First-principles data

1. AlN(0001) with its top Al layer fully capped by NH2 and NH3 in a 3:1 ratio, surface N atom (bonded to 2 H and Al, and to Al of the adsorbate; accepting an H bond from N, donating 2 H bonds to N; 0.1 Å above the adsorbate-free surface's top heavy atom) beside intact adsorbed AlEt3, adsorbed at a surface density of 1.00 × 10¹⁴ per cm²: HSE06 ΔSCF on r²SCAN+rVV10 geometries (remark: its lab check passed, but had no case like this; the slab has an unscreened polarization field; the slab's own field lowers the top's lines by roughly 0.55 eV against the substrate's) N 1s BE (vs. E_vac of the adsorbate-free surface, one-point calibration to experiment) 401.93 eV, nitrogen 1s core-electron binding energy shift (ΔCEBE) from the same level in the substrate 1.17 eV
2. C (space group Fd-3m), Sn on C's site next to interstitial C, charge -2, Cs symmetry, local vibrational mode: the 3rd highest of 6 found about its light atoms, mostly of atoms other than the defect's C: DFT-r2SCAN (remark: the defect has a further local mode, which wasn't calculated) squared amplitude of the mode's normalized mass-weighted eigenvector on one C atom 1.38 Å from the defect's C 0.47, largest single-atom fractional contribution to the kinetic energy of the mode among 3 nearby carbon atoms 0.21, mode kinetic energy fraction on the 2nd-largest contributor of 3 nearby C atoms 0.17, squared amplitude of the mode's normalized mass-weighted eigenvector on one C atom 1.32 Å from the defect's C 0.06, normalised kinetic energy distribution (KED) weight of the C atom contributing 3rd most to the mode out of 3 nearby 0.02
3. pristine Ir(111), band of the C-C stretch of CH3 bonded to C (one mode per cell) at the reacting site before the step Et* + H* → C2H6 (earlier: C2H6 dissociates at a bond to H), 1.0 nm² surface cell: DFT-PBEsol (remark: such values missed their lab check in r2SCAN+rVV10) ω_harm 1023 cm-1
4. gaseous Fe(cod), name: (1,5-cyclooctadiene)iron: ωB97M-V without VV10//ωB97X-D3(BJ) (remark: spin-contaminated) μ 1.39 D
5. (101)-oriented α-cristobalite SiO2 with a single-silanol surface concentration of 4.9 × 10¹⁴ cm⁻², F atom (in a molecule with no bond to the surface; bonded to Br) of intact adsorbed BrF3, adsorbed at a surface density of 0.61 × 10¹⁴ per cm²: r²SCAN ΔSCF on r²SCAN+rVV10 geometries (remark: not checked against measurements) initial-state part of the F 1s shift (relative to F bonded to Br in gaseous BrF3, 1.74 Å from its heavy neighbour) -0.44 eV
6. diffusion of F toward the bulk at the Ni/Si-terminated NiSi(010) surface, with b < a < c, the weakest-bound member of an adsorbed layer of F at 5.2 atoms/nm² (3 per cell), the others staying on the surface, from the most stable surface site into the most stable site in the first 2.15 Å beneath the surface: rev-vdW-DF2 + harmonic transition-state theory (remark: not checked against measurements; rough, as the saddle is mainly a motion of other atoms; the saddle leads to a state with a displaced host atom) log₁₀ rate constant (s⁻¹) at 200 °C -28.5, log₁₀ rate constant (s⁻¹) at 300 °C -21.4, log₁₀ rate constant (s⁻¹) at 400 °C -16.3
7. amorphous Ga-Zn oxide (Ga:Zn = 1:5), O atom (bonded to 1 Ga and 3 Zn; 2.64 Å from the defect) at an O vacancy (charge +2; the missing O was bonded to 4 Zn; nearest metals Zn at 2.1 Å, Zn at 2.4 Å, Zn at 2.5 Å, Zn at 2.5 Å and Zn at 3.0 Å): LAK on r²SCAN geometries (remark: such values missed their lab check; a learned potential made the glass) C_Q (e²qQ/h) of ¹⁷O -0.56 MHz
8. amorphous InGaZnO_x (In/Ga/Zn molar ratio 4/2/3), O atom (bonded to 2 In and 2 Zn; 2.93 Å from the defect) at an O vacancy (charge 0; the missing O was bonded to 2 In and 1 Zn; nearest metals In at 1.8 Å, Zn at 2.0 Å, In at 2.1 Å, In at 3.5 Å and Ga at 3.5 Å): LAK on r²SCAN geometries (remark: such values missed their lab check; a learned potential made the glass) C_Q (e²qQ/h) of ¹⁷O -1.49 MHz
9. bare tetragonal SrTiO3(001), SrO-ended, ordered monolayer of the sulfonic acid C6H6O3S (R-SO3H → RSO3* + H*, R = phenyl, H* on a surface anion), 2.2 molecules per nm², 2 per cell: r²SCAN+rVV10 on rev-vdW-DF2 geometries (remark: not checked against measurements) per-molecule reaction energy ΔE_r (from the uncoated surface and gaseous reactant, ΔE_r < 0 favorable) -3.47 eV
10. added calcium atom in borosilicate glass with B:Si = 4:15, q = +2, E_F = E_g/2 above the VBM, average of the lowest-energy sites of all cells: DFT-r2SCAN (remark: not checked against measurements; the glass is a bond-switching model) heat of solution relative to bulk Ca -1.62 eV, incorporation energy relative to an isolated Ca atom -3.72 eV
11. Pb/TaC(100) (single adatom, bare surface): r²SCAN+rVV10 shortest adatom–C bond length at the saddle point of the hop with the lowest activation energy 2.70 Å, height h at the TS of the most favorable hop, above the top atom of the clean surface 2.24 Å, Bader partial charge at the lowest-barrier hop's transition state 0.16 e, unsigned Hirshfeld spin moment of the adatom in the transition state for the easiest hop 0.00 μB
12. SiH2I2 adsorbed on Ni-terminated δ-Ni2Si(100) (axes b < a < c) precovered with 5.7 CO per nm², 1.05 nm² cell: RPBE//rev-vdW-DF2 (remark: the same calculation in rev-vdW-DF2 missed its lab check on clean surfaces; the layer rearranges into a higher form than its reference, and a lower one may exist; it may split as it lands) ΔE_ads (negative for stable adsorption) -0.08 eV
13. O vacancy with added 2 F near the interface of SiO2 on Si(001) (model 2), Si side of interface 1, d = 0.8 Å: DFT-HSE06 (remark: one site in one model; not checked against measurements) binding energy (positive if bound) relative to 2 separate atoms of interstitial F 7.2 Å into the Si (Fermi level at the VBM of Si) 2.53 eV, binding energy (positive if bound) relative to 2 separate atoms of interstitial F 7.2 Å into the Si (Fermi level at mid-gap of Si) 3.65 eV, binding energy (positive if bound) relative to 2 separate atoms of interstitial F 7.2 Å into the Si (Fermi level at the CBM of Si) 3.35 eV
14. N-for-O substitution at the (010)-plane 180° ferroelectric domain wall in o-phase (Pca2_1) Hf0.5Zr0.5O2, with the tetragonal pattern kept and the polar layers in register, cations ordered in planes that alternate along c, at -1% biaxial strain across the polar axis, charge -1, defect at (0.25, 0.75, 0.25) of the non-polar parent's cell, 3-fold O site, one defect per 53 Å² of wall, wall moving with oxygen staying in its cation tetrahedron: r²SCAN on r²SCAN+rVV10 geometries (remark: not checked against measurements) DW migration barrier, defect-free, same wall area 0.116 eV
15. aqueous-phase Si–Si bond scission in the SiH2F-SiH3 cluster model of Si through acid hydrolysis by H3O⁺, microsolvated by 3 extra waters, 1 mol/L etchant, associative route: PBE0-D3(BJ)/SMD//B3LYP-D4 (remark: this method missed its lab check; probably too high, as the hydronium must stay beside the bond) relative Gibbs energy of the pre-reactive complex (25 °C, separated reactants as zero) 33.8 kJ mol⁻¹, ΔG(separated reactants → intermediate adduct) at 25 °C 50.9 kJ mol⁻¹, Gibbs free energy of TS2 (Si–Si cleavage with 2 H transfers) relative to the separated reactants at 25 °C 149.4 kJ mol⁻¹, Gibbs energy ΔG of the post-reactive complex relative to the reactants at infinite separation (25 °C) -47.5 kJ mol⁻¹
16. amorphous indium gallium oxide with an atomic In:Ga ratio of 1:1, In atom (bonded to 6 O; 3.10 Å from the defect) at an O vacancy holding two H (charge 0; as two H on metals; the missing O was bonded to 2 In and 1 Ga; nearest metals Ga at 1.7 Å, In at 2.2 Å, In at 2.2 Å, In at 3.6 Å and Ga at 3.7 Å): LAK on r²SCAN geometries (remark: such values missed their lab check, which had only other elements; a learned potential made the glass) ¹¹⁵In quadrupolar coupling constant C_Q 204 MHz